Simulation summary

crystal, system, theory, remark, A_iso(²⁹Si) [MHz], axial component b of the ²⁹Si hyperfine tensor (A∥ = a + 2b) [MHz]
4H-SiC, "Mg_Si–Oᵢ complex, 4H polytype, charge -1, spin 1/2, on the quasi-cubic site of Si, about Cs symmetry, nucleus: Si with 1 O at 1.63 Å and 3 C at 1.84 to 1.85 Å, 2.63 Å from the atom with the most spin", DD-PBE0 on HSE06 geometries, the isotropic part lacks core polarization, -58.3, -4.23
Si-I, "substitutional gold atom adjacent to the vanadium interstitial, charge 0, spin 1, about C3v symmetry, nucleus: Si with 3 Si at 2.32 to 2.33 Å and 1 Au at 2.34 Å, 4.92 Å from the atom with the most spin", r²SCAN on HSE06 geometries, the isotropic part lacks core polarization, 13.5, 5.98